DFT results

r2SCAN+rVV10 run on a free-standing (011) film of 16 cation layers cut from polar orthorhombic (Pca21) Hf0.5Zr0.5O2, polar axis c, Hf and Zr in alternate planes, bare (remark: not checked against measurements; unsure, as the film's gap is nearly or fully closed in r2SCAN+rVV10; it may have no barrier to the lower form; only metastable) finished: vacuum level step across the film (positive-polarization side minus negative-polarization side) = -4.38 eV